Computed values

MACE-MPA-0 (machine-learned potential) predicts that rhombohedral Ga2LaYO6 (R32) (remark: doubtful: the cell and its end members may not have kept one structure) has a mixing enthalpy with respect to R-3c GaYO3 and R-3c GaLaO3 of 3.899 meV atom⁻¹.